ZnVO3 (space group P-1) by r2SCAN+U shifted to the HSE06 gap => long-wavelength limit of the optical refractive index n∞ 1.94, high-frequency dielectric constant 3.76, optical constant n at 589 nm 1.99, long-wavelength Δn 0.203, 589 nm birefringence 0.225, Abbe number Vd 21
CuSm₂CsS₄ (space group Cmcm, #63) by r2SCAN+rVV10 shifted to the HSE06 gap => long-wavelength limit of the optical refractive index n∞ 2.40, high-frequency dielectric constant 5.77, optical constant n at 589 nm 2.56, long-wavelength Δn 0.130, 589 nm birefringence 0.203, direct-transition absorption onset at α = 1 × 10⁴ cm⁻¹ 3.16 eV
RuBaTeO₆ (space group P312, #149) by r2SCAN shifted to the HSE06 gap => long-wavelength limit of the optical refractive index n∞ 2.07, high-frequency dielectric constant 4.30, optical constant n at 589 nm 2.51, long-wavelength Δn 0.237, 589 nm birefringence 0.790, direct-transition absorption onset at α = 1 × 10⁴ cm⁻¹ 2.18 eV
C₂H₄O₆P₂Sn₂ (space group P2₁/c, #14) by r2SCAN+rVV10 shifted to the HSE06 gap => long-wavelength limit of the optical refractive index n∞ 1.84, high-frequency dielectric constant 3.39, optical constant n at 589 nm 1.88, long-wavelength Δn 0.027, 589 nm birefringence 0.032, Abbe number Vd 31
ReRa₂NaO₆ (space group Fm-3m, #225) by r2SCAN shifted to the HSE06 gap => long-wavelength limit of the optical refractive index n∞ 2.15, high-frequency dielectric constant 4.64, optical constant n at 589 nm 2.25, Abbe number Vd 16, direct-transition absorption onset at α = 1 × 10⁴ cm⁻¹ 3.70 eV, computed absorption onset energy minus bandgap 0.35 eV
NiMg₃₁O₃₂ (space group Pm-3m, #221) by r2SCAN+U shifted to the HSE06 gap => long-wavelength limit of the optical refractive index n∞ 1.68, high-frequency dielectric constant 2.83, optical constant n at 589 nm 1.70, Abbe number Vd 70, direct-transition absorption onset at α = 1 × 10⁴ cm⁻¹ 6.15 eV, computed absorption onset energy minus bandgap 0.44 eV
C₁₈H₂₂N₄O₈ (space group P-1, #2) by r2SCAN+rVV10 shifted to the HSE06 gap => long-wavelength limit of the optical refractive index n∞ 1.83, high-frequency dielectric constant 3.36, optical constant n at 589 nm 1.92, long-wavelength Δn 0.567, 589 nm birefringence 0.699, Abbe number Vd 10
RbSrBiCl6 (space group P-31c) by r2SCAN shifted to the HSE06 gap + spin-orbit coupling => long-wavelength limit of the optical refractive index n∞ 1.77, high-frequency dielectric constant 3.15, optical constant n at 589 nm 1.83, long-wavelength Δn 0.024, 589 nm birefringence 0.026, Abbe number Vd 17
Zn₂CaK₃F₉ (space group P-3m1, #164) by r2SCAN shifted to the HSE06 gap => long-wavelength limit of the optical refractive index n∞ 1.44, high-frequency dielectric constant 2.09, optical constant n at 589 nm 1.45, long-wavelength Δn 0.001, 589 nm birefringence 0.001, Abbe number Vd 100
Li2CdZrSe4 (space group P2/m) by r2SCAN shifted to the HSE06 gap => long-wavelength limit of the optical refractive index n∞ 2.87, high-frequency dielectric constant 8.23, optical constant n at 589 nm 3.39, long-wavelength Δn 0.293, 589 nm birefringence 0.629, direct-transition absorption onset at α = 1 × 10⁴ cm⁻¹ 1.37 eV
Al₄Ga₂O₉ (space group P-3c1, #165) by r2SCAN shifted to the HSE06 gap => long-wavelength limit of the optical refractive index n∞ 1.78, high-frequency dielectric constant 3.16, optical constant n at 589 nm 1.79, long-wavelength Δn 0.018, 589 nm birefringence 0.018, Abbe number Vd 75
CaCsI₂Cl (space group P4/mmm, #123) by r2SCAN+rVV10 shifted to the HSE06 gap => long-wavelength limit of the optical refractive index n∞ 1.79, high-frequency dielectric constant 3.21, optical constant n at 589 nm 1.83, long-wavelength Δn 0.045, 589 nm birefringence 0.053, Abbe number Vd 29
Ni₇Sr₉O₂₁ (space group R-3c, #167) by r2SCAN+U shifted to the HSE06 gap => long-wavelength limit of the optical refractive index n∞ 2.25, high-frequency dielectric constant 5.07, optical constant n at 589 nm 2.42, long-wavelength Δn 0.159, 589 nm birefringence 0.212, direct-transition absorption onset at α = 1 × 10⁴ cm⁻¹ 2.69 eV
LaBiGeO5 (space group Pbca) by r2SCAN shifted to the HSE06 gap + spin-orbit coupling => long-wavelength limit of the optical refractive index n∞ 2.01, high-frequency dielectric constant 4.06, optical constant n at 589 nm 2.07, long-wavelength Δn 0.018, 589 nm birefringence 0.019, Abbe number Vd 27
TiCa₇N₆ (space group Ibam, #72) by r2SCAN shifted to the HSE06 gap => long-wavelength limit of the optical refractive index n∞ 2.35, high-frequency dielectric constant 5.53, optical constant n at 589 nm 2.53, long-wavelength Δn 0.070, 589 nm birefringence 0.085, direct-transition absorption onset at α = 1 × 10⁴ cm⁻¹ 2.70 eV
double perovskite TaYSr₂O₆ by r2SCAN shifted to the HSE06 gap => long-wavelength limit of the optical refractive index n∞ 1.95, high-frequency dielectric constant 3.81, optical constant n at 589 nm 1.99, long-wavelength Δn 0.010, 589 nm birefringence 0.011, Abbe number Vd 39
UAg₂K₂S₄ (space group C2/m, #12) by r2SCAN shifted to the HSE06 gap => long-wavelength limit of the optical refractive index n∞ 2.23, high-frequency dielectric constant 4.96, optical constant n at 589 nm 2.34, long-wavelength Δn 0.178, 589 nm birefringence 0.254, direct-transition absorption onset at α = 1 × 10⁴ cm⁻¹ 2.71 eV
Tb2TeSe2 (space group Immm) by r2SCAN+rVV10 shifted to the HSE06 gap => long-wavelength limit of the optical refractive index n∞ 2.63, high-frequency dielectric constant 6.91, optical constant n at 589 nm 2.96, long-wavelength Δn 0.192, 589 nm birefringence 0.336, direct-transition absorption onset at α = 1 × 10⁴ cm⁻¹ 2.50 eV
Ga₂TlF₉ (space group P321, #150) by r2SCAN shifted to the HSE06 gap => long-wavelength limit of the optical refractive index n∞ 1.53, high-frequency dielectric constant 2.35, optical constant n at 589 nm 1.55, long-wavelength Δn 0.024, 589 nm birefringence 0.025, Abbe number Vd 51
AmFeBaNaO₆ (space group F-43m, #216) by r2SCAN+U shifted to the HSE06 gap => long-wavelength limit of the optical refractive index n∞ 2.58, high-frequency dielectric constant 6.65, optical constant n at 589 nm 2.57, direct-transition absorption onset at α = 1 × 10⁴ cm⁻¹ 1.79 eV, computed absorption onset energy minus bandgap 0.18 eV, direct-transition absorption onset at α = 10 × 10⁴ cm⁻¹ 1.82 eV
Na₂SiS₃ (space group P2₁/c, #14) by r2SCAN shifted to the HSE06 gap => long-wavelength limit of the optical refractive index n∞ 1.99, high-frequency dielectric constant 3.96, optical constant n at 589 nm 2.05, long-wavelength Δn 0.029, 589 nm birefringence 0.030, Abbe number Vd 23
C₁₁H₁₈O₃ (space group P2₁, #4) by r2SCAN+rVV10 shifted to the HSE06 gap => long-wavelength limit of the optical refractive index n∞ 1.60, high-frequency dielectric constant 2.56, optical constant n at 589 nm 1.61, long-wavelength Δn 0.111, 589 nm birefringence 0.122, Abbe number Vd 56
orthorhombic PbCsBr₃ by r2SCAN+rVV10 shifted to the HSE06 gap => long-wavelength limit of the optical refractive index n∞ 2.00, high-frequency dielectric constant 3.99, optical constant n at 589 nm 2.07, long-wavelength Δn 0.054, 589 nm birefringence 0.063, Abbe number Vd 18
Al₂Be₃Si₆O₁₈ beryl by r2SCAN shifted to the HSE06 gap => long-wavelength limit of the optical refractive index n∞ 1.54, high-frequency dielectric constant 2.36, optical constant n at 589 nm 1.54, long-wavelength Δn 0.003, 589 nm birefringence 0.003, Abbe number Vd 91 [measured: refractive index = 1.58 (beryl, single crystal, natural gem), size of the birefringence = 0.006 (beryl, at 589 nm, uniaxial negative)]
Sr3Tc2O7 (space group I4/mmm) by r2SCAN shifted to the HSE06 gap => long-wavelength limit of the optical refractive index n∞ 2.33, high-frequency dielectric constant 5.43, optical constant n at 589 nm 2.50, long-wavelength Δn 0.117, 589 nm birefringence 0.193, Abbe number Vd 8.6
Ta₄FeCoO₁₂ (space group Cmmm, #65) by r2SCAN+U shifted to the HSE06 gap => long-wavelength limit of the optical refractive index n∞ 2.24, high-frequency dielectric constant 5.02, optical constant n at 589 nm 2.33, long-wavelength Δn 0.082, 589 nm birefringence 0.091, direct-transition absorption onset at α = 1 × 10⁴ cm⁻¹ 3.09 eV
PuMn₃Ba₄O₁₂ (space group C2/m, #12) by r2SCAN+U shifted to the HSE06 gap => long-wavelength limit of the optical refractive index n∞ 2.26, high-frequency dielectric constant 5.13, optical constant n at 589 nm 2.41, long-wavelength Δn 0.173, 589 nm birefringence 0.270, Abbe number Vd 8.2
WHgCs₂Cl₆ (space group R-3m, #166) by r2SCAN+U+rVV10 shifted to the HSE06 gap => long-wavelength limit of the optical refractive index n∞ 1.85, high-frequency dielectric constant 3.41, optical constant n at 589 nm 1.83, long-wavelength Δn 0.015, 589 nm birefringence 0.039, direct-transition absorption onset at α = 1 × 10⁴ cm⁻¹ 1.74 eV
SrAl2Ge2O8 (space group C2/c) by r2SCAN shifted to the HSE06 gap => long-wavelength limit of the optical refractive index n∞ 1.61, high-frequency dielectric constant 2.58, optical constant n at 589 nm 1.62, long-wavelength Δn 0.026, 589 nm birefringence 0.027, Abbe number Vd 59
Na2Ti2As2O (space group I4/mmm) by r2SCAN shifted to the HSE06 gap => long-wavelength limit of the optical refractive index n∞ 4.95, high-frequency dielectric constant 24.5, optical constant n at 589 nm 2.78, long-wavelength Δn 2.359, 589 nm birefringence 0.247, direct-transition absorption onset at α = 1 × 10⁴ cm⁻¹ 0.49 eV
Mg₂CeH₇ (space group P4₁2₁2, #92) by r2SCAN shifted to the HSE06 gap => long-wavelength limit of the optical refractive index n∞ 2.10, high-frequency dielectric constant 4.40, optical constant n at 589 nm 2.16, long-wavelength Δn 0.027, 589 nm birefringence 0.033, Abbe number Vd 23
RuSbAs (space group P21/c) by r2SCAN shifted to the HSE06 gap => long-wavelength limit of the optical refractive index n∞ 4.33, high-frequency dielectric constant 18.8, optical constant n at 589 nm 4.60, long-wavelength Δn 0.704, 589 nm birefringence 0.645, direct-transition absorption onset at α = 1 × 10⁴ cm⁻¹ 1.20 eV